Calculated properties

HfMo2 in Fd-3m, neutral C interstitial, 24-atom cell by PBEsol → density of states within about 0.4 eV of the Fermi level 0.620 states/eV per atom